Simulation summary

Q: What does r²SCAN with HSE06 band edges give for interstitial O in tetragonal SrTiO3 (space group I4/mcm) (remark: further charges may be stable; By its imaginary polar vibration the perfect crystal would distort at 0 K, and these numbers are for the undistorted form)?
A: The charge-state transition level (0/2-) referenced to the VBM is 2.14 eV and the charge-state transition level (0/2-) under the CBM is 1.25 eV.

Task: estimate the r²SCAN+rVV10 result for the (0001) surface plane of hexagonal lanthanum monoiodide (LaI) (space group No. 194) (a half layer of I termination above La).
Answer: outward shift δz of outer I atoms with respect to mid-slab -0.01 angstrom

Q: What does r²SCAN give for a substitutionally disordered alloy of GaP0.255As0.745 (space group No. 216)?
A: The formation energy is -0.5 eV per atom.

Q: What does r²SCAN with HSE06 band edges give for an Er_Ca center in antiperovskite Ca3SnO (growth conditions giving the lowest defect formation energy)?
A: The E_form at the VBM (q = +1) is -0.08 eV and the E_form at the VBM (q = 0) is 0.28 eV.